Simulation summary

| formula | space group | system | experiment | method | remark | electron band mass [m_0] |
|---|---|---|---|---|---|---|
| rock-salt NaF | Fm3̄m | - | - | GLLB-SC | - | 0.66 |
| NaH | Fm3̄m | - | - | DFT-PBE | - | 0.48 |
| rutile SnO₂ | P4₂/mnm | ε_biax = +0.75% in the (001) plane | unstrained SnO2 (P42/mnm): electron mass 0.3 m_e (density-of-states) | TPSS | - | 0.18 |
| B3 AlAs | - | ε_biax = +0.8% in the (111) plane | unstrained AlAs (F-43m): electron mass 0.35 m_e (density-of-states, approximate) | DFT-PBEsol | - | 0.32 |
| zinc-blende ZnSe | F-43m | +1.5% biaxial strain in the (001) plane | unstrained ZnSe (F-43m): electron mass 0.16 m_e (298 K, density-of-states) | mBJ | - | 0.19 |
| beta-cristobalite SiO₂ | I4̄2d | - | SiO2 (amorphous): electron mass 0.5 m_e (film, tunnelling effective mass, thermally grown thin oxide, Fowler-Nordheim tunnelling) | PBEsol+D3 | doubtful: it relaxed to a cell whose proportions differ from the given one's by over 8% | 0.82 |
| B1 BaSe | - | external pressure of 6 GPa | - | GLLB-SC | - | 0.39 |
| wurtzite ZnO | - | external pressure of 4 GPa | ZnO (P63mc) at ambient pressure: electron mass 0.27 m_e (mean value) | DFT-PBE | - | 0.14 |
| rock-salt BaS | Fm-3m | +0.75% biaxial strain in the (111) plane | - | revPBE | - | 0.46 |
| calcite-type ScBO₃ | - | lattice fixed to that of InBO₃ | - | GLLB-SC | - | 1.64 |
| BeZnS₂ | P4̄m2 | under uniaxial strain of +1% in the [100] direction, other dimensions fixed | - | PW91 | - | 0.42 |
| ScInN2 | R3m | - | - | DFT-PBEsol | - | 0.20 |